First-principles data

crystal & case & method & remark & result \\
\hline
SiO$_2$(101) (α-cristobalite, OSiMe3: 2.4 nm⁻², OH: 2.4 nm⁻²) & C atom (in a molecule with no bond to the surface; bonded to 3 H and C) of intact adsorbed BuOH, surface coverage 0.61 nm⁻² & PBEsol ΔSCF on r²SCAN+rVV10 geometries & not checked against measurements; one of several forms of this termination & core-level C 1s binding-energy shift (relative to C bonded to 3 H and C in gaseous BuOH) -0.81 eV \\
hydroxylated m-HfO$_2$(001) at a bridging OH coverage of 7.6 nm⁻² & C atom (in C2H5Zn; bonded to 3 H and C) of the adsorbed product of the step O-H* + ZnEt2 → O-ZnEt* + C2H6, surface coverage 0.95 nm⁻² & r²SCAN ΔSCF on r²SCAN+rVV10 geometries & not checked against measurements; the product may have lower forms & C 1s chemical shift with respect to C bonded to 3 H and C in diethylzinc vapor -1.01 eV; initial-state part of the C 1s shift (relative to C bonded to 3 H and C in gaseous ZnEt2) 0.05 eV; core-hole screening (final-state) term of the C 1s binding energy shift w.r.t. C with 3 H and one C neighbors in gas-phase DEZ -1.06 eV \\